First-principles data

intermetallic La$_3$Cu$_2$Au$_4$ (C2/m, monoclinic) by r2SCAN → theoretical band gap 0.00 eV